Computed values

Compound  Symmetry  System  Functional  Result
C2CrSc  P6_3/mmc, hexagonal  neutral Sc vacancy defect (Vac_Sc), Sc-rich  r2SCAN  energy of formation with atoms fixed at their unrelaxed positions 4.44 eV; change in net magnetisation 1.4 μB
Al13Fe3  R3c, rhombohedral  neutral Fe vacancy defect (Vac_Fe), Fe-rich  r2SCAN  energy of formation with atoms fixed at their unrelaxed positions 2.30 eV; change in net magnetisation 0.0 μB
Ga2S3  Imm2, orthorhombic  neutral Ga vacancy defect (Vac_Ga), Ga-rich  r2SCAN  energy of formation with atoms fixed at their unrelaxed positions 5.12 eV
chalcopyrite AlCuS2  -  neutral S vacancy defect (Vac_S), S-rich  r2SCAN  energy of formation with atoms fixed at their unrelaxed positions 4.70 eV; change in net magnetisation 0.0 μB